Computed values

Formula  Space group  Theory  Density [g/cm³]  Energy above competing phases [meV/atom]  Cohesive energy [eV/atom]  States at Fermi level [per eV per atom]
Cu2NiAl  F-43m  r2SCAN meta-GGA  7.58  69  4.28  0.38